Computed values

crystal & symmetry & system & theory & remark & result \\
\hline
H at an interstitial site in low-density amorphous InGaZnO4, ρ = 4.75 g cm⁻³ & - & 168-atom model no. 3 & r2SCAN + transition-state theory & a learned potential made the glass; not checked against measurements & ratio of the proton's diffusivity to the deuteron's (at 100 °C) 1.7; ratio of the proton's diffusivity to the deuteron's (at 200 °C) 1.5; ratio of the proton's diffusivity to the deuteron's (at 300 °C) 1.5; ratio of the proton's diffusivity to the deuteron's (at 400 °C) 1.5 \\
SiCl2CH3* → CH3* + SiCl2* on the Si/Ti-terminated C54-TiSi2(131) surface, indexed with a < b < c & - & - & r2SCAN+rVV10//rev-vdW-DF2 & the same calculation in rev-vdW-DF2 missed its lab check & activation barrier from the adsorbed reactant 1.75 eV \\
amorphous ternary oxide containing gallium and zinc in a mole ratio of 2 to 1 & - & Ga atom (neighbours O at 1.80, 1.82, 1.86 and 1.88 Å; nearest metal Zn at 2.72 Å; 4.77 Å from the defect) at an O vacancy holding one H (charge 0; as H on metal; the missing O was bonded to 2 Ga and 2 Zn; nearest metals Ga at 1.8 Å, Ga at 2.0 Å, Zn at 2.1 Å, Zn at 2.7 Å and Zn at 2.8 Å) & r²SCAN & a learned potential made the glass; this form is never the stable one in HSE06 & net s spin on the atom (in its PAW sphere) 0.003 electrons; net p spin on the atom (in its PAW sphere) 0.002 electrons; net d spin on the atom (in its PAW sphere) 0.001 electrons \\
amorphous In-Ga-Zn oxide (In:Ga:Zn = 4:1:1) & - & O atom (neighbours Ga at 1.89 Å (which has 4 O), Ga at 1.97 Å (4 O), Zn at 2.10 Å (4 O), In at 2.19 Å (5 O); 2.48 Å from the defect) at an O vacancy holding one H (charge -1; as H on metal; the missing O was bonded to 2 In, 1 Ga and 1 Zn; nearest metals Zn at 2.0 Å, In at 2.2 Å, In at 2.3 Å, Ga at 2.5 Å and Ga at 3.3 Å) & r²SCAN & not checked against measurements; a learned potential made the glass; it may ionize in a larger cell; metals trap two of the electrons, and in HSE06 such forms are almost never as stable as charge +1; without the cell's charged background, about 0.2 eV higher per unit of positive charge; with the core hole its sign may differ & initial-state O 1s binding-energy shift (relative to its element's mean in the defect-free film) 0.86 eV; initial-state O 1s binding-energy shift (relative to the same atom without the defect) 0.34 eV \\
dissociation of adsorbed Si3H8 into adsorbed SiH3SiH2SiH2 and adsorbed H on the Si-terminated (011) surface of MnP-type RhSi (b < a < c setting) precovered with 8.8 Cl per nm² & - & surface cell area 1.58 nm² & harmonic transition-state theory on RPBE//rev-vdW-DF2 & the barrier may be too low, as DFT didn't follow the whole path & log10 of the backward rate constant in s⁻¹ (300 °C, per site at unit coverages) 5.6; log10 of the reaction probability per collision from the gas (300 °C, if the layer doesn't block it) -14.8 \\
β-Si3N4(0001) termination carrying 6.0 NH2 + 6.0 NH per nm² & - & C atom (in a molecule with no bond to the surface; bonded to 3 C and Hf; one of 2 alike) of intact adsorbed Hf(MeCp)2Me(OMe), surface coverage 0.67 nm⁻² & HSE06 ΔSCF on r2SCAN+rVV10 geometries & its lab check passed, but had no case like this & core-level C 1s binding energy (from the vacuum level of the adsorbate-free surface, calibrated to one measured line) 289.05 eV \\
the transition state of the gas-phase protolysis SiH3N(CH3)2 + CH3SH → SiH2(N(CH3)2)(SCH3) + H2 & - & singlet path & ωB97X-D3(BJ) & - & magnitude of the imaginary frequency 1024 cm-1; Si-H distance (additional bond between the two reactants) 1.83 Å; Si-H Mayer bond order (additional bond between the two reactants) 0.19; total Hirshfeld charge on the first reactant's atoms 0.10 e \\
monoclinic HfO2 & - & S-La pair (S_O–La_Hf), charge 0, spin 1/2, on the O site with 3 Hf at a mean 2.08 Å, about C1 symmetry, nucleus: Hf with 6 O at 2.04 to 2.24 Å and 1 S at 2.45 Å, 2.45 Å from the atom with the most spin & DD-PBE0 on HSE06 geometries & this charge is never the stable one; the isotropic part lacks core polarization & isotropic ¹⁷⁷Hf hyperfine coupling a 5.79 MHz; axial ¹⁷⁷Hf hyperfine coupling b (A∥ = a + 2b) 2.66 MHz \\
tetragonal ZrO2 in P42/nmc with Ca at 3.12% of the cation sites, compensating O vacancies at 1.56% and non-compensating O vacancies at 3.12% of the O sites & - & zero stress, one Zr31CaO61 special quasirandom structure (SQS) & HSE06 on r2SCAN+rVV10 geometries & not checked against measurements & computed band gap (counting any defect levels) 1.7 eV \\
dissociation of adsorbed CH3CH2OH to adsorbed CH3CHOH and H on Mo(110) with 2.3 preadsorbed acetylacetonate ligands per nm² & - & 1.75 nm² cell, acac: acetylacetonate & optB88-vdW//rev-vdW-DF2 & not checked against measurements; the layer has a lower arrangement that the search missed & reaction energy (each species adsorbed separately) 0.27 eV \\
A-type La2O3 & - & N-F pair (N_O–F_O), charge 0, at a 6-fold site of O and a 4-fold site of O, Cs symmetry, local vibrational mode: the only one & PBEsol at r2SCAN's lattice & its lab check passed, but had no case like this; may lie within the host's longitudinal optical band & harmonic wavenumber 548 cm-1 \\
β-Ga2O3 & C2/m & H-Li pair (H_i–Li_Ga), on Ga bonded to 4 O at 1.84 Å on average, magnetization 1 μB per cell at charge 0 and 0 μB per cell at charge -1 & r²SCAN & - & mass-weighted displacement ΔQ between the charge states (0/-1) 2.08 amu^½ Å; largest displacement of an atom between the charge states (0/-1) 0.23 Å \\